Calculated properties

compound  space group  system  theory  result
orthorhombic Al3B8  Fmmm  -  r²SCAN  net magnetic moment 0.00 μB per atom
tetragonal SrAl3Si  I4mm  spin-orbit: if heavy  r²SCAN  phonon-limited resistivity at 300 K along the best direction in r2SCAN, with any correction for spin-orbit coupling 15.76 μΩ cm; ratio of the highest to the lowest resistivity by direction in r2SCAN, with any correction for spin-orbit coupling 3.76; phonon-limited resistivity at 77 K by Ziman's formula 3.02 μΩ cm; rise of the phonon-limited resistivity with temperature at 300 K in r2SCAN, with any correction for spin-orbit coupling 0.375 % per K; Drude lifetime of the electrons at 300 K in r2SCAN, with any correction for spin-orbit coupling 8.8 fs; plasma energy in r2SCAN, with any correction for spin-orbit coupling 5.16 eV
InTaS2  P-6m2  -  phonons alone in r2SCAN, at 300 K  mean free path of electrons at 300 K in r2SCAN 6.1 nm
AgIn(SeO4)2  C2/m  -  at 0 K, the Pockels tensor  largest clamped Pockels coefficient r 0.00 pm/V; largest clamped n³r over the permittivity along the field 0.00 pm/V; clamped n³r in the best direction 0.0 pm/V
Cs2CdSnSe4  C2/c  temperature: 300  r2SCAN+rVV10  lattice thermal conductivity in its best direction at 300 K by the Boltzmann equation in r2SCAN 0.34 W/(m K); mean lattice thermal conductivity with one isotope of each element at 300 K by the Boltzmann equation in r2SCAN 0.30 W/(m K); share of the heat-carrying phonons' scattering that is by four-phonon collisions at 300 K by the Boltzmann equation in r2SCAN 22.1 %; free path beyond which half of the heat is carried at 300 K by the Boltzmann equation in r2SCAN 21.6 nm; lattice thermal conductivity along a at 300 K by the Boltzmann equation in r2SCAN 0.34 W/(m K); lattice thermal conductivity along b at 300 K by the Boltzmann equation in r2SCAN 0.32 W/(m K)
monoclinic Cs2Hf6O13  C2/m  -  HSE06  calculated least direct gap 6.38 eV
orthorhombic Sc2ZnGa3Al9Si  Pmmm  -  r²SCAN  bulk modulus 89 GPa
rhombohedral MnFe2TiO6  R3  -  r2SCAN+U  net magnetic moment 0.50 μB per atom